Simulation summary

| compound | symmetry | system | theory | remark | effective phonon energy (charge +3, along the +3/+2 configuration coordinate) [meV] | relaxation energy (charge +2, from the geometry of charge +3) [eV] | Huang Rhys factor (charge +2, from the geometry of charge +3) | effective phonon energy (charge +2, along the +3/+2 configuration coordinate) [meV] | emission width at 0 K (electron capture at charge +3) [eV] |
|---|---|---|---|---|---|---|---|---|---|
| monoclinic HfO₂ | P2₁/c, No. 14 | bromine at the oxygen position, O site type: 3 × Hf at mean 2.08 Å, spin polarization 0 μB at q = +3 and 1 μB at q = +2 | r²SCAN | it has rearranged away from the named sites; one charge is never the lowest (negative U); such values missed their lab check | 22 | 2.62 | 130 | 19 | 0.68 |